formula; space group; functional; remark; E_mix (ref. ZnTe and CdTe, both P63mc) [meV per atom]
ZnCd₅Te₆; No. 157; LAK; doubtful: it includes the strain energy of another functional's geometry; 4.069